Calculated properties

Calculations on S on Si's site near the interface of pseudomorphic Si0.75Ge0.25 on Si(001) (Si side of interface 1, 2.1 Å in, site bound to 4 Si) with DFT-HSE06 (remark: one site in one model; this method missed its lab check) yield a Fermi-contact term A_iso for Si-29, atom of highest spin density, q = +1 of -184.4 MHz.